Computed values

With r²SCAN, we obtain for a Zn atom (bonded to 4 O; 2.47 Å from the defect) at interstitial H (charge +1; as a hydroxyl; nearest metals Ga at 2.4 Å, Zn at 2.5 Å, Zn at 2.6 Å, In at 2.9 Å and Zn at 2.9 Å) in amorphous InGaZnO4 generated with a cooling rate of 270 K/ps (remark: such values missed their lab check; a learned potential made the glass; includes a lasting rearrangement of the glass) a C_Q (e²qQ/h) of ⁶⁷Zn of -16.9 MHz and an EFG asymmetry parameter η of 0.45.
With ωB97M-V//ωB97X-D3(BJ), we obtain for gaseous CFClBr (name: bromochlorofluoromethyl radical) (remark: not checked against measurements) a vertical ionization energy of 8.93 eV, an E(neutral) − E(anion) with both at the neutral equilibrium geometry of 0.81 eV, an adiabatic electron affinity E_ea of 2.21 eV and a negative-ion vertical detachment energy of 3.43 eV.
Calculations on the gas-phase dissociation CuCl(NCMe)⁺ → Cu(NCMe) + Cl⁺ (NCMe: acetonitrile) with ωB97M-V//ωB97X-D3(BJ) (remark: not checked against measurements; unsure, as CCSD(T) disagrees; the double hybrid and the other functionals disagree) yield a D(0 K) of 9.39 eV.
With LAK on r2SCAN geometries, we obtain for a Zn atom (bonded to 3 O; to 4 O without the defect; 1.69 Å from the defect) at an O vacancy (charge 0; the missing O was bonded to 2 In and 2 Zn; nearest metals Zn at 1.7 Å, In at 2.0 Å, In at 2.1 Å, Zn at 2.4 Å and In at 3.2 Å) in amorphous In-Ga-Zn oxide (In:Ga:Zn = 1:1:2) (remark: such values missed their lab check; a learned potential made the glass) a C_Q (e²qQ/h) of ⁶⁷Zn of 25.7 MHz.
Calculations on gaseous MgCl(NH2) (name: amidochloromagnesium) with binary-encounter-Bethe (BEB) theory on Hartree-Fock orbitals with an ωB97M-V threshold (remark: not checked against measurements) yield a total electron impact ionisation cross-section at 70 eV of 8.62 Å², a total electron impact ionisation cross-section at 100 eV of 8.19 Å², a total electron impact ionisation cross-section at 200 eV of 6.27 Å², a total electron impact ionisation cross-section at 500 eV of 3.58 Å² and a total electron impact ionisation cross-section at 1000 eV of 2.14 Å².
Calculations on Sn in place of one Ru atom 4.2 Å below the Ru(0001) surface with RPBE on rescaled rev-vdW-DF2 geometries (remark: the same calculation in rev-vdW-DF2 missed its lab check on pure metals) yield a formation energy of substitutional Sn on the Ru site (relative to bulk solid α-Sn and Ru) of 0.84 eV.
With r2SCAN+rVV10, we obtain for a free-standing (110) slab of monoclinic (P21/c) HfO2 with 8 cation layers (with 3 × (O added as a peroxide) on each face per 38 Å² cell) (remark: not checked against measurements; the k-mesh can miss a band edge) a depth of the bulk conduction band minimum below the mean vacuum level of the two faces of 3.43 eV.
Calculations on the reaction 3 Mo(C6H6)2(g) + SiH4(g) → Mo3Si(s) + 6 C6H6(g) + 2 H2(g) with optB88-vdW//rev-vdW-DF2 (remark: this method missed its lab check, putting depositions too far uphill) yield an electronic reaction energy ΔE_r of -5.98 eV, a Gibbs free energy change at 200 °C for gaseous reactants and products each at 1 bar of -8.80 eV, a Gibbs free energy change at 300 °C for gaseous reactants and products each at 1 bar of -9.38 eV and a Gibbs free energy change at 400 °C for gaseous reactants and products each at 1 bar of -9.95 eV.
With B3LYP-D4/C-PCM, we obtain for the first intermediate in the aqueous cleavage of the Hf-O bond of Hf(OH)3-OSi(OH)3 (a cluster model of a silicate of Hf) by HF2⁻ (3 further explicit waters, etchant at 1 mol/L, a path on which the metal first binds the new group; at this point: with the bond whole and a new group other than water on the metal) a Hf–O_LG distance (LG: leaving group) of 2.019 angstrom, an internuclear separation R(Hf–F) of the new bond of 2.022 angstrom and an angle subtended at the central atom by the added group and the leaving group of 164 °.
With r2SCAN-D4//PBE0-D3(BJ), we obtain for the gas-phase reaction Ta(NtBu)(NEt2)3 + NH3 → Ta(NtBu)(NH2)(NEt2)2 + HNEt2 (remark: not checked against measurements; the barrier from the reactants' complex may be much higher) a single-step enthalpy barrier at 298 K from separated reactants of 25.6 kJ/mol.
With r2SCAN on r2SCAN+rVV10 geometries, we obtain for one triplet O2 molecule in SiO2 (amorphous) (remark: not checked against measurements; a learned potential made the glass; the search can miss sites where the gas takes an electron or reacts) an E(host + gas) − E(host) − E(free gas) at the most stable site (median of 5 cells) of -0.10 eV.
With ωB97M-V/C-PCM//B3LYP-D4, we obtain for the cleavage of the Si–O bond by aqueous OH⁻ in the Si(OH)3-OSiH3 cluster model of SiO2 (4 further explicit waters, etchant at 1 mol/L, associative path) (remark: this method missed its lab check) an effective activation Gibbs energy at 25 °C (maximum rise above the lowest preceding minimum, reactants included) of 58.2 kJ/mol and a log10 of the Eyring rate constant per bond (s⁻¹) at 25 °C and 1 M etchant of 2.6.